First-principles data

[r2SCAN+U+rVV10] NH4VO(PO4)·H2O in P21: maximum phonon wavenumber = 3570 cm⁻¹, zone-center wavenumber ν_LO of the highest longitudinal mode = 3570 cm⁻¹, ⟨ω_ph⟩ = 985 cm⁻¹, Debye temperature from the mean phonon frequency = 1889 K, largest gap in the vibrational density of states (VDOS) = 1257 cm⁻¹, E_ZPE = 183.1 meV per atom
[r2SCAN] Cd2ZnO3 in Imm2 (remark: may be too low, without LO-TO splitting): maximum phonon wavenumber = 533 cm⁻¹